Compound	Space group	Theory	E_f [eV atom⁻¹]
Ag3FO	No. 12	r2SCAN	-0.51
CaFe2NpO6	No. 1	r2SCAN+U	-2.55
ClFIPu	No. 160	r2SCAN+rVV10	-2.71
Nb6Sn6Zr	No. 191	r2SCAN	-0.29
Al2Sr3Zn7	No. 166	r2SCAN	-0.20
ScHfFe2	Fm-3m	r2SCAN	0.02
Sc2Sn3Zn3	No. 47	r2SCAN	-0.32
Co2GaMg2	No. 71	r2SCAN	-0.01
S8Tl4UY3	No. 166	r2SCAN+rVV10	-1.63
Cr2IrV8	No. 12	r2SCAN	-0.21
Pt2SrY	No. 31	r2SCAN	-1.12
Co6FeGe	No. 187	r2SCAN	0.06
C12H14Cl2N6O4	No. 2	r2SCAN+rVV10	-0.19
BaMgPRu	No. 129	r2SCAN+rVV10	-0.66
B2Nb2Ni3	No. 65	r2SCAN	-0.45
C16H14Cl2Cu2N2O2	P21/c	r2SCAN+rVV10	-0.16
Cs2GdYS4	P-3m1	r2SCAN+rVV10	-2.16
Ga7SiY12	No. 140	r2SCAN	-0.68
Rh4Sn3Sr2	No. 64	r2SCAN	-0.60
CaLi3N3Re	No. 148	r2SCAN	-0.80
Ca2P3Pd	No. 69	r2SCAN	-0.96
MgPd7Te2	No. 139	r2SCAN	-0.39
InK3Se6Y2	No. 12	r2SCAN+rVV10	-1.71
La6NiTe2	No. 189	r2SCAN+rVV10	-0.88